Computed values

compound; system; functional; remark; Ru 3d5/2 binding energy (referenced to the Fermi level, calibrated to one measured line) [eV]; Ru 3d5/2 binding energy shift relative to the substrate peak [eV]; Ru 3d5/2 initial-state shift vs. the substrate line [eV]; final-state contribution to the Ru 3d5/2 core-level shift relative to the substrate peak [eV]
Ru(0001), with a quarter layer of O in hcp hollows (2×2); "surface Ru atom (bonded to 9 Ru, and to C of the adsorbate; 1.2 Å below the adsorbate-free surface's top heavy atom) beside the adsorbed product of the step InMe3 → InMe2* + Me*, coverage 0.99 per nm²"; r2SCAN ΔSCF on r2SCAN+rVV10 geometries; "its lab check passed, but had no case like this; the product may have lower forms"; 279.63; -0.37; -0.35; -0.02